Q: What does r²SCAN, initial state alone give for Ba5FNb3O12 (P6_3/m, hexagonal) (element: O)?
A: The mean initial-state estimate of the O 1s binding energy is 525.88 eV and the range of the initial-state estimates of O 1s over the sites is 0.13 eV.

Task: estimate the r²SCAN, initial state alone result for La2O4Pd (Cmce, orthorhombic) (element: O).
Answer: mean initial-state estimate of the O 1s binding energy 527.15 eV and range of the initial-state estimates of O 1s over the sites 1.56 eV